We ran PBE0-D3(BJ)//ωB97X-D3(BJ) on the product complex of the gas-phase reaction WF6 + Si(OH)(OSiH3)3 → W(OSi(OSiH3)3)F5 + HF (singlet; second reactant: a molecular model of a lone silanol; surface modeled: silica) (remark: not checked against measurements) and found that its enthalpy relative to the separated reactants at 298 K is -44.1 kJ mol⁻¹.